Compound & Case & Theory & Remark & Energy of the reaction's starting structure, taking the isolated uncharged passivated site plus H$_2$ in vacuum as zero [eV] \\
\hline
a Ga dangling bond (backed by two As and one O) near the interface of Al2O3 on Ga-terminated GaAs(001) & 0.8 Å into the GaAs from interface 1, the upper cation-terminated (001) face of GaAs against Al2O3, total charge 0, reaction: among the atoms of Ga-H + H′2, a step that breaks Al-H and H-H and forms Ga-H and H-H & HISS & one path at one site in one model; the start was held apart, and is no minimum; not checked against measurements & 1.67 \\